First-principles data

We ran HSE on CsH2N [P21/m] and found that its minimum distance between any two atoms is 1.024 Å. We ran LDA on a two-dimensional crystal of ReSTe [P-1, triclinic] (number of layers: 1) (remark: doubtful: it includes the strain energy of another functional's geometry) and found that its heat of formation is -0.4 eV atom⁻¹. We ran HSE on a (10-10) film of Ag2CrO2 (about 10 Å thick, with Cu for the outermost Ag) and found that its computed energy gap is 0.0 eV. When the (100) surface of perovskite LuGaO3 [Pnma] (8.3 Å film) is calculated with HSE, the computed direct gap E_g,dir is 4.022 eV.